DFT results

formula & space group & theory & remark & result \\
\hline
AgCu2O4 & P-1 & r²SCAN & - & single-crystal elastic constant C45 11.4 GPa; single-crystal elastic constant C46 -2.7 GPa; single-crystal elastic constant C56 2.1 GPa \\
SrCuScTe2S & Cmcm & r²SCAN & - & single-crystal elastic constant C44 32.0 GPa; single-crystal elastic constant C55 27.0 GPa; single-crystal elastic constant C66 38.1 GPa \\
MnP2S8 & P-1 & r2SCAN+rVV10 & - & single-crystal elastic constant C44 22.0 GPa; single-crystal elastic constant C55 19.2 GPa; single-crystal elastic constant C66 13.9 GPa; single-crystal elastic constant C14 6.1 GPa; single-crystal elastic constant C15 -0.2 GPa; single-crystal elastic constant C16 2.7 GPa \\
Cu3Au-type Pt$_3$Pb & - & r²SCAN & - & single-crystal elastic constant C11 237 GPa; single-crystal elastic constant C12 170 GPa; single-crystal elastic constant C44 58.3 GPa \\
La6CoIr2Pt & R3 & r²SCAN & - & single-crystal elastic constant C11 69.4 GPa; single-crystal elastic constant C12 39.0 GPa; single-crystal elastic constant C13 37.6 GPa; single-crystal elastic constant C33 70.2 GPa; single-crystal elastic constant C44 19.8 GPa; single-crystal elastic constant C14 -0.3 GPa \\
Mn & C2/m & r²SCAN & - & single-crystal elastic constant C44 58.2 GPa; single-crystal elastic constant C55 43.9 GPa; single-crystal elastic constant C66 61.5 GPa; single-crystal elastic constant C15 -23.1 GPa; single-crystal elastic constant C25 39.3 GPa; single-crystal elastic constant C35 -10.5 GPa \\
orthorhombic La$_2$Ga$_2$Si (lanthanum gallium silicide) & Cmcm & r²SCAN & - & single-crystal elastic constant C11 106 GPa; single-crystal elastic constant C12 39.6 GPa; single-crystal elastic constant C13 58.2 GPa; single-crystal elastic constant C22 148 GPa; single-crystal elastic constant C23 38.9 GPa; single-crystal elastic constant C33 114 GPa \\
monoclinic Ba$_2$Zn$_4$Ga intermetallic & P2$_1$/m & r²SCAN & - & single-crystal elastic constant C11 47.5 GPa; single-crystal elastic constant C12 32.9 GPa; single-crystal elastic constant C13 17.4 GPa; single-crystal elastic constant C22 51.4 GPa; single-crystal elastic constant C23 23.0 GPa; single-crystal elastic constant C33 61.7 GPa \\
rhombohedral CaIr$_3$Si$_7$ (calcium iridium silicide) & R-3c & r²SCAN & - & single-crystal elastic constant C11 315 GPa; single-crystal elastic constant C12 114 GPa; single-crystal elastic constant C13 106 GPa; single-crystal elastic constant C33 321 GPa; single-crystal elastic constant C44 99.1 GPa; single-crystal elastic constant C14 -8.6 GPa \\
Sr2PtHfO6 & P21/c & r²SCAN & - & single-crystal elastic constant C44 70.2 GPa; single-crystal elastic constant C55 70.3 GPa; single-crystal elastic constant C66 112 GPa; single-crystal elastic constant C15 -5.8 GPa; single-crystal elastic constant C25 -5.1 GPa; single-crystal elastic constant C35 10.9 GPa \\
BaLa4Te5 & C2/m & r2SCAN+rVV10 & - & single-crystal elastic constant C11 74.2 GPa; single-crystal elastic constant C12 53.8 GPa; single-crystal elastic constant C13 34.4 GPa; single-crystal elastic constant C22 87.1 GPa; single-crystal elastic constant C23 20.9 GPa; single-crystal elastic constant C33 103 GPa \\
triclinic C$_{20}$H$_{30}$Cl$_2$O$_2$P$_2$Pt & P-1 & r2SCAN+rVV10 & - & single-crystal elastic constant C44 7.4 GPa; single-crystal elastic constant C55 3.1 GPa; single-crystal elastic constant C66 6.3 GPa; single-crystal elastic constant C14 2.1 GPa; single-crystal elastic constant C15 0.1 GPa; single-crystal elastic constant C16 0.5 GPa \\
monoclinic K$_2$MgPt$_2$O$_6$ (potassium magnesium platinum oxide) & C2/m & r²SCAN & - & single-crystal elastic constant C46 12.1 GPa \\
SrLaAsO & Pmc21 & r2SCAN+rVV10 & elastically unstable & single-crystal elastic constant C44 22.3 GPa; single-crystal elastic constant C55 31.1 GPa; single-crystal elastic constant C66 -4.2 GPa \\
monoclinic Cs$_2$SnSeS$_2$ & C2/m & r2SCAN+rVV10 & - & single-crystal elastic constant C11 26.7 GPa; single-crystal elastic constant C12 5.4 GPa; single-crystal elastic constant C13 13.5 GPa; single-crystal elastic constant C22 36.9 GPa; single-crystal elastic constant C23 5.4 GPa; single-crystal elastic constant C33 39.1 GPa \\
orthorhombic Y$_2$MgRu$_2$ intermetallic & Immm & r²SCAN & - & single-crystal elastic constant C11 134 GPa; single-crystal elastic constant C12 74.2 GPa; single-crystal elastic constant C13 64.1 GPa; single-crystal elastic constant C22 155 GPa; single-crystal elastic constant C23 59.9 GPa; single-crystal elastic constant C33 121 GPa \\
monoclinic Pt$_3$Te$_2$ (platinum telluride) & C2/c & r²SCAN & - & single-crystal elastic constant C44 36.2 GPa; single-crystal elastic constant C55 51.5 GPa; single-crystal elastic constant C66 56.3 GPa; single-crystal elastic constant C15 11.4 GPa; single-crystal elastic constant C25 -3.7 GPa; single-crystal elastic constant C35 17.2 GPa \\
rhombohedral Ag$_4$Sn$_3$Se$_8$ (silver tin selenide) & R-3m & r2SCAN+rVV10 & - & single-crystal elastic constant C11 87.6 GPa; single-crystal elastic constant C12 53.0 GPa; single-crystal elastic constant C13 38.3 GPa; single-crystal elastic constant C33 117 GPa; single-crystal elastic constant C44 7.2 GPa; single-crystal elastic constant C14 6.4 GPa \\
orthorhombic Ca$_5$Mg$_2$Zn intermetallic & Pbam & r²SCAN & - & single-crystal elastic constant C44 18.2 GPa; single-crystal elastic constant C55 19.0 GPa; single-crystal elastic constant C66 6.1 GPa \\
triclinic Ni(UO$_2$)$_2$(AsO$_4$)$_2$·12H$_2$O & P-1 & r2SCAN+U+rVV10 & - & single-crystal elastic constant C11 70.0 GPa; single-crystal elastic constant C12 3.4 GPa; single-crystal elastic constant C13 13.5 GPa; single-crystal elastic constant C22 68.6 GPa; single-crystal elastic constant C23 16.5 GPa; single-crystal elastic constant C33 49.5 GPa \\
cubic Mg$_8$Ir$_4$B (magnesium iridium boride) & Fd-3m & r²SCAN & - & single-crystal elastic constant C11 150 GPa; single-crystal elastic constant C12 68.7 GPa; single-crystal elastic constant C44 36.0 GPa \\
monoclinic WNi$_4$Pt$_3$ intermetallic & C2/m & r²SCAN & - & single-crystal elastic constant C46 11.8 GPa \\
GdBiO4 & C2/c & r²SCAN & - & single-crystal elastic constant C11 256 GPa; single-crystal elastic constant C12 68.8 GPa; single-crystal elastic constant C13 136 GPa; single-crystal elastic constant C22 205 GPa; single-crystal elastic constant C23 86.7 GPa; single-crystal elastic constant C33 208 GPa \\
monoclinic Ca$_5$Pt$_4$ intermetallic & C2/m & r²SCAN & - & single-crystal elastic constant C44 25.6 GPa; single-crystal elastic constant C55 31.3 GPa; single-crystal elastic constant C66 33.3 GPa; single-crystal elastic constant C15 -3.9 GPa; single-crystal elastic constant C25 -8.8 GPa; single-crystal elastic constant C35 -11.2 GPa \\